A Sn atom (bonded to 4 N, and to O of the surface) of intact adsorbed Sn(NMe2)4 on clean MgO(100) surface (θ = 0.71 nm⁻²) was studied in r2SCAN on r2SCAN+rVV10 geometries, where its ground-state q_Bader(Sn) equals 2.12 e, its QTAIM charge of Sn in the presence of the core hole, including the hole's charge equals 2.29 e and its number of electrons gained by the adsorbate on core-hole formation from Bader analysis, which overestimates the charge transfer equals 0.21.

Within r2SCAN, Sn migration by the vacancy mechanism in MoN in Pnma (on Mo's site, paired with a vacancy of Mo, axes b < c < a) (remark: a structure wasn't relaxed in its final electronic state) is found to have a Bader charge on Sn in the most stable configuration of 1.97 e, a magnetic moment of Sn in the lowest-energy state of 0 μ_B, a relaxation volume Ω_rel of the lowest-energy state of 0.1 Å³ and a d_min(Sn-N) in the lowest-energy configuration of 2.13 Å.

Within r2SCAN, Sn at the Sc position in cubic ScAl in Pm3̄m is found to have a partial charge on tin from Bader analysis of -0.88 e, a magnetic moment on the Sn atom of 0 μ_B, a relaxation volume ΔV_rel of 3.1 Å³, a shortest Sn-Al interatomic distance of 3.02 Å and a shortest Sn-Sc interatomic distance of 3.22 Å.

Sn diffusion via vacancies in hexagonal TiB₂ in P6/mmm (on the Ti sublattice, in a pair with one Ti vacancy) was studied in r2SCAN, where its Bader charge on Sn in the most stable configuration equals 1.40 e, its magnetic moment of Sn in the lowest-energy state equals 0 μ_B, its relaxation volume Ω_rel of the lowest-energy state equals 4.5 Å³, its d_min(Sn-B) in the lowest-energy configuration equals 2.35 Å and its d_min(Sn-Ti) in the lowest-energy configuration equals 2.92 Å.

A Sn atom (in C3H10NOSn; bonded to O, C and N, and to 2 O of the surface) of the adsorbed product of the step O-SnMe(NMe2)2* + H2O → O-SnMe(NMe2)(OH)* + HNMe2 (earlier: SnMe(NMe2)3 binds at O-H and loses NMe2 as HNMe2) on amorphous InGaZnO₄ with 6.9 OH groups/nm² (θ = 0.86 nm⁻²) was studied in r2SCAN on r2SCAN+rVV10 geometries (remark: one small patch, and a learned potential made the glass; the surface is metastable, as it has a lower form; the product may have lower forms), where its ground-state q_Bader(Sn) equals 2.18 e, its QTAIM charge of Sn in the presence of the core hole, including the hole's charge equals 2.40 e and its number of electrons gained by the adsorbate on core-hole formation from Bader analysis, which overestimates the charge transfer equals 0.36.

Within r2SCAN, Sn migration by the vacancy mechanism in MoP in P-6m2 (on P's site, paired with a vacancy of P) is found to have a Bader charge on Sn at the saddle point of -0.02 e, a magnetic moment of Sn at the transition state of 0 μ_B, a saddle-point relaxation volume of 7.6 Å³, a shortest Sn-Mo interatomic distance at the saddle point of 2.47 Å and a shortest Sn-P interatomic distance at the saddle point of 2.48 Å.

Within r2SCAN on r2SCAN+rVV10 geometries, a Sn atom (in ClSn; bonded to Cl, and to 3 Ir of the surface) of reacted SnCl4 (split into ClSn (on Ir) and 3 × Cl (on Ir)) on Ir(111) with a quarter monolayer of O adsorbed at fcc hollows in a (2×2) pattern (θ = 0.98 nm⁻²) (remark: other products may be lower) is found to have a ground-state q_Bader(Sn) of 1.47 e, a QTAIM charge of Sn in the presence of the core hole, including the hole's charge of 1.41 e and a number of electrons gained by the adsorbate on core-hole formation from Bader analysis, which overestimates the charge transfer of 1.00.

Sn migration by the vacancy mechanism in RuSi in Pm-3m (on Si's site, paired with a vacancy of Si) was studied in r2SCAN, where its Bader charge on Sn in the most stable configuration equals 0.79 e, its magnetic moment of Sn in the lowest-energy state equals 0 μ_B, its relaxation volume Ω_rel of the lowest-energy state equals 2.8 Å³, its d_min(Sn-Ru) in the lowest-energy configuration equals 2.58 Å and its d_min(Sn-Si) in the lowest-energy configuration equals 2.95 Å.

Sn at the Ga position complexed with Cd at the Ga position in hexagonal GaN (charge 0, atom: Sn with 4 N at 2.01 to 2.05 Å, part of the defect) was studied in r2SCAN, where its Sn Bader charge q (ground state) equals 2.00 e.

Within r2SCAN, Sn at the Ga position complexed with Be at the Ga position in monoclinic Ga₂O₃ (charge 0, on the Ga site with 4 O at 1.84 to 1.87 Å and the Ga site with 6 O at 1.94 to 2.08 Å, atom: Sn with 6 O at 2.02 to 2.12 Å, part of the defect) is found to have a Sn Bader charge q (ground state) of 2.55 e.